- Sr2Au2ZnSi5 (space group Amm2): LDA computed E_gap 0.00 eV
- rhombohedral tungsten disulfide, at p = 0.5 GPa: HSEsol computed direct band gap 2.334 eV; vs measured: WS2 (3R, R3m) at ambient pressure: smallest direct gap 2.06 eV (77 K, A exciton transition energy, exciton binding not added)